Simulation summary

Hf2TiGeO8 (space group P1) by HSEsol -> theoretical band gap 4.66 eV